First-principles data

Nb6BS3 (P6322) by LDA → volume 15.1 Å3/atom
FeH(OH)F2·H2O (C2/m) by r2SCAN+rVV10 → volume 8.8 Å3/atom